Computed values

Q: What does r2SCAN meta-GGA give for a nearest-neighbor C_N–Y_Al pair in wurtzite aluminum nitride (charge +3, C1 symmetry, atom: the defect's C, with 1 N, 2 Al and 1 Y as neighbours) (remark: the structure may be metastable in r2SCAN)?
A: The highest local vibrational mode (LVM) frequency with only this atom allowed to move is 879 1/cm, the Einstein wavenumber along the intermediate principal axis (all other atoms fixed) is 711 1/cm and the ν̃_E (softest axis, all other atoms fixed) is 457 1/cm.

Q: What does r2SCAN meta-GGA give for S_O in ordered Hf0.5Zr0.5O2 in Pc (polar orthorhombic phase, Hf and Zr in alternate (001) planes, charge +2, at a 3-fold site of O, C1 symmetry, atom: the defect's S, with 1 O, 2 Hf and 2 Zr as neighbours)?
A: The highest local vibrational mode (LVM) frequency with only this atom allowed to move is 516 1/cm, the Einstein wavenumber along the intermediate principal axis (all other atoms fixed) is 407 1/cm and the ν̃_E (softest axis, all other atoms fixed) is 308 1/cm.

Q: What does r2SCAN meta-GGA give for Si_i in 3C-silicon carbide (3C polytype, charge +3, Td symmetry, atom: the defect's Si, with 4 C and 6 Si as neighbours) (remark: a nearby empty level may soften the modes too much)?
A: The highest local vibrational mode (LVM) frequency with only this atom allowed to move is 552 1/cm, the Einstein wavenumber along the intermediate principal axis (all other atoms fixed) is 535 1/cm and the ν̃_E (softest axis, all other atoms fixed) is 498 1/cm.

Task: estimate the RPBE result for Be on B's site next to N on B's site in h-BN in P63/mmc (at the measured lattice, charge 0, Cs symmetry, atom: the defect's N, with 3 N as neighbours).
Answer: highest local vibrational mode (LVM) frequency with only this atom allowed to move 1102 1/cm

Task: estimate the RPBE at r2SCAN's lattice result for a nearest-neighbor Al_Sc–V_O pair in cubic scandium oxide in Ia-3 (charge +1, C1 symmetry, atom: the defect's Al, with 5 O as neighbours).
Answer: highest local vibrational mode (LVM) frequency with only this atom allowed to move 415 1/cm

Task: estimate the r2SCAN meta-GGA result for Ga on Si's site next to P on Ge's site in zinc-blende SiGe in F-43m (an ordered alloy, charge 0, C3v symmetry, atom: the defect's P, with 3 Si and 1 Ga as neighbours).
Answer: highest local vibrational mode (LVM) frequency with only this atom allowed to move 328 1/cm, Einstein wavenumber along the intermediate principal axis (all other atoms fixed) 328 1/cm and ν̃_E (softest axis, all other atoms fixed) 311 1/cm

Task: estimate the r2SCAN meta-GGA result for a nearest-neighbor C_As–Sn_In pair in CuAu-I ordered In0.5Ga0.5As (In and Ga in alternate (001) planes (the real alloy is mostly random), charge 0, Cs symmetry, atom: the defect's C, with 2 Ga, 1 Sn and 1 In as neighbours).
Answer: highest local vibrational mode (LVM) frequency with only this atom allowed to move 509 1/cm, Einstein wavenumber along the intermediate principal axis (all other atoms fixed) 505 1/cm and ν̃_E (softest axis, all other atoms fixed) 493 1/cm

Task: estimate the r2SCAN meta-GGA result for Be_In in cubic indium oxide (charge -1, C1 symmetry, atom: the defect's Be, with 3 O as neighbours).
Answer: highest local vibrational mode (LVM) frequency with only this atom allowed to move 686 1/cm, Einstein wavenumber along the intermediate principal axis (all other atoms fixed) 633 1/cm and ν̃_E (softest axis, all other atoms fixed) 470 1/cm

Task: estimate the r2SCAN meta-GGA result for Si on Hf's site next to Si on Hf's site in HfSiO4 in I41/amd (charge +3, C1 symmetry, atom: one of the defect's two Si, with 4 O as neighbours) (remark: further local modes may be missing).
Answer: highest local vibrational mode (LVM) frequency with only this atom allowed to move 807 1/cm, Einstein wavenumber along the intermediate principal axis (all other atoms fixed) 624 1/cm and ν̃_E (softest axis, all other atoms fixed) 504 1/cm

Q: What does r2SCAN meta-GGA give for a nearest-neighbor Be_Ga–F_N pair in α-gallium nitride (charge -1, C1 but nearly Cs symmetry, atom: the defect's F, with 1 Be and 2 Ga as neighbours)?
A: The highest local vibrational mode (LVM) frequency with only this atom allowed to move is 410 1/cm, the Einstein wavenumber along the intermediate principal axis (all other atoms fixed) is 319 1/cm and the ν̃_E (softest axis, all other atoms fixed) is 163 1/cm.

Task: estimate the r2SCAN meta-GGA result for a nearest-neighbor F_O–H_i pair in B1 magnesium oxide (charge 0, C3v symmetry, atom: the defect's H, with 3 Mg and 1 F as neighbours).
Answer: highest local vibrational mode (LVM) frequency with only this atom allowed to move 1607 1/cm, Einstein wavenumber along the intermediate principal axis (all other atoms fixed) 1604 1/cm and ν̃_E (softest axis, all other atoms fixed) 1354 1/cm

Q: What does RPBE at r2SCAN's lattice give for a nearest-neighbor O_C–Sn_C pair in carbon in Fd-3m (charge +1, Cs symmetry, atom: the defect's O, with 2 C and 1 Sn as neighbours)?
A: The highest local vibrational mode (LVM) frequency with only this atom allowed to move is 878 1/cm.

Task: estimate the r2SCAN meta-GGA result for a nearest-neighbor In_Ga–Si_Ga pair in β-gallium oxide (charge +1, at a 6-fold site of Ga and a 4-fold site of Ga, C1 symmetry, atom: the defect's Si, with 4 O as neighbours).
Answer: highest local vibrational mode (LVM) frequency with only this atom allowed to move 659 1/cm, Einstein wavenumber along the intermediate principal axis (all other atoms fixed) 648 1/cm and ν̃_E (softest axis, all other atoms fixed) 600 1/cm

Q: What does r2SCAN meta-GGA give for a nearest-neighbor Be_Ga–S_As pair in zinc-blende gallium arsenide (charge 0, C3v symmetry, atom: the defect's S, with 1 Be and 3 Ga as neighbours)?
A: The highest local vibrational mode (LVM) frequency with only this atom allowed to move is 243 1/cm, the Einstein wavenumber along the intermediate principal axis (all other atoms fixed) is 242 1/cm and the ν̃_E (softest axis, all other atoms fixed) is 224 1/cm.

Task: estimate the r2SCAN meta-GGA result for N on O's site next to N on O's site in theta-Al2O3 in C2/m (charge +2, at a 3-fold site of O, Ci symmetry, atom: one of the defect's two N, with 1 N and 2 Al as neighbours).
Answer: highest local vibrational mode (LVM) frequency with only this atom allowed to move 1095 1/cm, Einstein wavenumber along the intermediate principal axis (all other atoms fixed) 644 1/cm and ν̃_E (softest axis, all other atoms fixed) 442 1/cm

Task: estimate the r2SCAN meta-GGA result for a nearest-neighbor Al_Y–F_O pair in C-type yttrium oxide (charge -1, C1 symmetry, atom: the defect's F, with 3 Y and 1 O as neighbours) (remark: the structure may be metastable in r2SCAN).
Answer: highest local vibrational mode (LVM) frequency with only this atom allowed to move 399 1/cm, Einstein wavenumber along the intermediate principal axis (all other atoms fixed) 268 1/cm and ν̃_E (softest axis, all other atoms fixed) 180 1/cm

Q: What does r2SCAN meta-GGA give for a nearest-neighbor Al_Zn–Mg_Zn pair in wurtzite zinc oxide (charge +1, Cs symmetry, atom: the defect's Al, with 4 O as neighbours)?
A: The highest local vibrational mode (LVM) frequency with only this atom allowed to move is 507 1/cm, the Einstein wavenumber along the intermediate principal axis (all other atoms fixed) is 505 1/cm and the ν̃_E (softest axis, all other atoms fixed) is 491 1/cm.

Q: What does RPBE at r2SCAN's lattice give for a nearest-neighbor Sb_Ge–Si_Ge pair in argutite (germanium dioxide) (charge +1, C2v symmetry, atom: the defect's Si, with 6 O as neighbours)?
A: The highest local vibrational mode (LVM) frequency with only this atom allowed to move is 594 1/cm.

Task: estimate the r2SCAN meta-GGA result for a nearest-neighbor Be_Al–O_As pair in zinc-blende aluminum arsenide in F-43m (charge 0, C3v symmetry, atom: the defect's O, with 3 Al as neighbours).
Answer: highest local vibrational mode (LVM) frequency with only this atom allowed to move 421 1/cm, Einstein wavenumber along the intermediate principal axis (all other atoms fixed) 421 1/cm and ν̃_E (softest axis, all other atoms fixed) 314 1/cm

Q: What does r2SCAN meta-GGA give for a nearest-neighbor F_O–H_i pair in rhombohedral perovskite lanthanum aluminate (charge 0, C1 symmetry, atom: the defect's F, with 1 Al, 1 H and 2 La as neighbours)?
A: The highest local vibrational mode (LVM) frequency with only this atom allowed to move is 444 1/cm, the Einstein wavenumber along the intermediate principal axis (all other atoms fixed) is 401 1/cm and the ν̃_E (softest axis, all other atoms fixed) is 323 1/cm.

Task: estimate the r2SCAN meta-GGA result for a nearest-neighbor N_O–Ti_Zr pair in baddeleyite (zirconia) (charge +2, at a 3-fold site of O, C1 symmetry, atom: the defect's N, with 1 O, 1 Ti and 1 Zr as neighbours).
Answer: highest local vibrational mode (LVM) frequency with only this atom allowed to move 769 1/cm, Einstein wavenumber along the intermediate principal axis (all other atoms fixed) 553 1/cm and ν̃_E (softest axis, all other atoms fixed) 353 1/cm

Task: estimate the r2SCAN meta-GGA result for a nearest-neighbor N_S–V_S pair in molybdenite (molybdenum disulfide) in P63/mmc (2H polytype, at the measured lattice, charge 0, Cs but nearly C3v symmetry, atom: the defect's N, with 3 Mo as neighbours).
Answer: highest local vibrational mode (LVM) frequency with only this atom allowed to move 668 1/cm, Einstein wavenumber along the intermediate principal axis (all other atoms fixed) 661 1/cm and ν̃_E (softest axis, all other atoms fixed) 421 1/cm

Q: What does r2SCAN meta-GGA give for La on Hf's site next to N on O's site in HfO2 in Pca21 (charge 0, at a 4-fold site of O, C1 symmetry, atom: the defect's N, with 1 O, 3 Hf and 1 La as neighbours) (remark: the structure may be metastable in r2SCAN)?
A: The highest local vibrational mode (LVM) frequency with only this atom allowed to move is 707 1/cm, the Einstein wavenumber along the intermediate principal axis (all other atoms fixed) is 625 1/cm and the ν̃_E (softest axis, all other atoms fixed) is 443 1/cm.

Q: What does r2SCAN meta-GGA give for a nearest-neighbor Al_Si–V_N pair in β-silicon nitride in P63/m (charge -1, Cs symmetry, atom: the defect's Al, with 3 N as neighbours)?
A: The highest local vibrational mode (LVM) frequency with only this atom allowed to move is 477 1/cm, the Einstein wavenumber along the intermediate principal axis (all other atoms fixed) is 413 1/cm and the ν̃_E (softest axis, all other atoms fixed) is 347 1/cm.

Task: estimate the r2SCAN meta-GGA result for a nearest-neighbor Ga_Si–Li_i pair in diamond cubic silicon in Fd-3m (charge 0, C3v symmetry, atom: the defect's Li, with 1 Ga and 9 Si as neighbours).
Answer: highest local vibrational mode (LVM) frequency with only this atom allowed to move 416 1/cm, Einstein wavenumber along the intermediate principal axis (all other atoms fixed) 379 1/cm, ν̃_E (softest axis, all other atoms fixed) 378 1/cm and Einstein frequency along the stiffest axis (all other atoms fixed, 64-site supercell, single k-point) 417 1/cm

Task: estimate the r2SCAN meta-GGA result for a nearest-neighbor B_Ge–N_Ge pair in diamond-cubic germanium in Fd-3m (at the measured lattice, charge 0, C3v symmetry, atom: the defect's N, with 3 Ge as neighbours).
Answer: highest local vibrational mode (LVM) frequency with only this atom allowed to move 526 1/cm, Einstein wavenumber along the intermediate principal axis (all other atoms fixed) 525 1/cm and ν̃_E (softest axis, all other atoms fixed) 249 1/cm

Task: estimate the r2SCAN meta-GGA result for a nearest-neighbor Al_Zn–H_i pair in zinc-blende ZnS (charge 0, C3v symmetry, atom: the defect's Al, with 1 H and 4 S as neighbours).
Answer: highest local vibrational mode (LVM) frequency with only this atom allowed to move 349 1/cm, Einstein wavenumber along the intermediate principal axis (all other atoms fixed) 349 1/cm and ν̃_E (softest axis, all other atoms fixed) 337 1/cm

Q: What does r2SCAN meta-GGA give for N on Se's site next to O on Se's site in 2H-WSe2 in P63/mmc (2H polytype, at the measured lattice, charge -1, C3v symmetry, atom: the defect's N, with 3 W and 1 O as neighbours)?
A: The highest local vibrational mode (LVM) frequency with only this atom allowed to move is 631 1/cm, the Einstein wavenumber along the intermediate principal axis (all other atoms fixed) is 547 1/cm and the ν̃_E (softest axis, all other atoms fixed) is 544 1/cm.

Task: estimate the r2SCAN meta-GGA result for a nearest-neighbor Mg_In–P_In pair in zinc-blende indium phosphide (charge +1, Cs symmetry, atom: the defect's P, with 4 P as neighbours) (remark: further local modes may be missing).
Answer: highest local vibrational mode (LVM) frequency with only this atom allowed to move 333 1/cm, Einstein wavenumber along the intermediate principal axis (all other atoms fixed) 319 1/cm and ν̃_E (softest axis, all other atoms fixed) 316 1/cm

Task: estimate the r2SCAN meta-GGA result for a nearest-neighbor H_i–H_i pair in zircon-type ZrSiO4 (charge 0, C2 symmetry, atom: the other of the defect's two H, with 1 H and 1 Zr as neighbours).
Answer: highest local vibrational mode (LVM) frequency with only this atom allowed to move 3171 1/cm, Einstein wavenumber along the intermediate principal axis (all other atoms fixed) 995 1/cm and ν̃_E (softest axis, all other atoms fixed) 791 1/cm

Q: What does r2SCAN meta-GGA give for Cl on Te's site next to P on Te's site in ZnTe in F-43m (charge 0, Cs symmetry, atom: the defect's Cl, with 3 Zn as neighbours)?
A: The highest local vibrational mode (LVM) frequency with only this atom allowed to move is 132 1/cm, the Einstein wavenumber along the intermediate principal axis (all other atoms fixed) is 124 1/cm and the ν̃_E (softest axis, all other atoms fixed) is 110 1/cm.

Q: What does r2SCAN meta-GGA give for a nearest-neighbor O_F–O_F pair in fluorite calcium fluoride (charge +1, D2h symmetry, atom: one of the defect's two O, with 1 O, 4 Ca and 4 F as neighbours)?
A: The highest local vibrational mode (LVM) frequency with only this atom allowed to move is 841 1/cm, the Einstein wavenumber along the intermediate principal axis (all other atoms fixed) is 381 1/cm and the ν̃_E (softest axis, all other atoms fixed) is 200 1/cm.